| Compound | Space group | Theory | Harmonic average of the effective mass of holes over crystal directions [m_0] |
|---|---|---|---|
| Cd3STe2 | Imm2 | r2SCAN | 0.234 |